Computed values

Q: What does RPBE on rescaled r2SCAN geometries give for a substrate-free layer, 2.25 nm thick, parallel to the (100) plane of cubic HfN [Fm3̄m] (10 atomic layers) (remark: this method missed its lab check on elements' work functions)?
A: The work function Φ is 2.11 eV.

Q: What does rev-vdW-DF2 give for a 1,5-cyclooctadiene (cod) adlayer on Rh(100) (1.82 nm² cell, cod: 1,5-cyclooctadiene)?
A: The work function of the adsorbate-covered surface at 2.2 per nm² is 3.57 eV, the q_Bader per adsorbate (average, 2.2 nm⁻²) is -0.32 e, the work function of the adsorbate-covered surface at 2.8 per nm² is 4.07 eV, the q_Bader per adsorbate (average, 2.8 nm⁻²) is -0.21 e, the work function of the adsorbate-covered surface at 3.9 per nm² is 4.02 eV and the q_Bader per adsorbate (average, 3.9 nm⁻²) is -0.18 e.

Q: What does PBEsol on rescaled r2SCAN geometries give for a free-standing 3.1 nm thick (0001) film of Pd2Al3 [P-3m1] (30 atomic layers, both faces Al-terminated and cut 1.02 Å above the next Pd layer) (remark: this method missed its lab check on elements' work functions)?
A: The work function Φ is 4.34 eV.

Task: estimate the RPBE//r2SCAN+rVV10 result for bare Ag(111) following sulfur adsorption, 6.9 × 10¹⁴ cm⁻² S added (0.86 nm² cell) (remark: a rebuilt layer, which a real surface needn't reach; r2SCAN+rVV10 missed its lab check on level shifts).
Answer: Φ 4.72 eV and shift in work function (ΔΦ) caused by the surface modification 0.46 eV